formula & space group & case & theory & remark & result \\
\hline
CoHfSi & No. 216 & (110)-oriented surface, 4.1-Å-thick slab & r²SCAN+rVV10 & - & total magnetic moment per atom 0.1 μ_B/atom \\
Cd₂Cl₃I₅Mg₂ & - & two-dimensional (2D) nanosheet & HSE06@PBE & - & ionisation energy 6.6 eV \\
FeB-type YPt & Pnma & (010) surface, 9.0 Å film & LDA & doubtful: it includes the strain energy of another functional's geometry & E_surf 1.6 J/m2 \\
Y2CoAgBi2 & R3m & - & PBEsol & - & lowest optical-branch frequency at the BZ center (negative for an imaginary mode) 75.45 cm⁻¹ \\
C₂SiTa & No. 160 & - & PBEsol & - & near-Fermi-level density of states (DOS, window half-width ≈ 0.2 eV) 0.388 states/eV per atom; mean carrier speed at the Fermi energy 3.686 10⁵ m/s \\
CSi₇ & No. 146 & Sb on the Si site (Sb_{Si}) (site 2 of 3), sublattice concentration 1/28 & RPBE & doubtful: it includes the strain energy of another functional's geometry & substitution energy 1.8 eV \\
MoN₂Ta & No. 164 & (101̄0)-oriented surface, 5.0-Å-thick slab & PBE & doubtful & near-Fermi-level density of states (DOS, window half-width ≈ 0.2 eV) 0.370 states/eV per atom \\
AlO₆PbScSn & No. 146 & - & r2SCAN & - & mean atomic volume 12 Å³ per atom \\
CdGe₂I₆ & No. 164 & Sb on the Ge site (Sb_{Ge}), sublattice concentration 1/8 & PBEsol & doubtful: the moment doesn't fit the electron count, so bands are partly filled on this k-mesh & theoretical widest band gap in the vicinity of the Fermi level 1.524 eV; theoretical energy of the lowest unoccupied state relative to the highest occupied state 0.000 eV \\
InLuNi₂Y & No. 38 & - & PBE & - & near-Fermi-level density of states (DOS, window half-width ≈ 0.2 eV) 0.555 states/eV per atom \\
GeNi₂Si & No. 11 & (010)-oriented surface, 5.1-Å-thick slab & PBEsol & - & mean nearest-neighbour distance 2.266 Å; film thickness (nucleus to nucleus) 3.490 Å; separation of the closest pair of atoms 2.237 Å \\
BrCl₄Na₅ & No. 12 & Li on the Na site (Li_{Na}) (site 3 of 3), sublattice concentration 1/15 & PBEsol & doubtful: it relaxed to a cell whose proportions differ from the given one's by over 8% & theoretical widest band gap in the vicinity of the Fermi level 4.194 eV; theoretical energy of the lowest unoccupied state relative to the highest occupied state 4.194 eV \\
IrNbSi & No. 62 & (001)-oriented surface, 7.3-Å-thick slab & r2SCAN & - & E_surf 2.9 J/m2 \\
Si2GeO6 & C222 & - & MS2 & doubtful: it includes the strain energy of another functional's geometry & mixing enthalpy with respect to P6222 SiO₂ and P6222 GeO₂ 5.921 meV per atom \\
GaInSb₂ & No. 156 & - & PET-OMAD-S (machine-learned potential) & - & B_0 44 GPa \\
Ge₂SSe & No. 26 & two-dimensional (2D) nanosheet, 2 layers thick & rev-vdW-DF2 & doubtful & electron affinity 3.6 eV \\